{"compound": "FeMnPt", "space_group": "Imm2", "method": "PBEsol", "remark": "not the ground state", "ΔE_f [eV/atom]": 0.0}
{"compound": "CuNNb3", "space_group": "Pm-3m", "method": "HSE06", "remark": "doubtful: it includes the strain energy of another functional's geometry", "ΔE_f [eV/atom]": -0.4}
{"compound": "ordered Mg0.5Cd0.5Te", "space_group": "Pmn21", "method": "OFR2", "ΔE_f [eV/atom]": -0.7}
{"compound": "TiAlH6", "space_group": "R-3", "method": "RPA@PBEsol", "remark": "doubtful: it includes the strain energy of another functional's geometry", "ΔE_f [eV/atom]": 0.1}
{"compound": "CoSnZn2", "space_group": "P63/mmc", "method": "LDA", "remark": "doubtful: it includes the strain energy of another functional's geometry", "ΔE_f [eV/atom]": 0.0}
{"compound": "GePtSn", "space_group": "F-43m", "method": "MS0", "ΔE_f [eV/atom]": -0.5}
{"compound": "InSSc2", "space_group": "R-3m", "method": "SOGGA", "ΔE_f [eV/atom]": -1.2}
{"compound": "C4Mo3NbTi4", "space_group": "R3m", "method": "HSE06", "ΔE_f [eV/atom]": -0.5}